DFT results

r²SCAN+rVV10 gives an adsorbed Ir monomer on fully F-capped Si(111) (one F per topmost Si) (remark: the saddle lies beneath the surface; may depend on the cell and k-mesh; an idealized termination) a saddle-point height over the outermost atom of the clean surface, lowest-energy hopping path of -3.92 Å and a Hirshfeld spin moment (absolute value) of the diffusing adatom at the top of the lowest hopping barrier of 0.00 Bohr magnetons.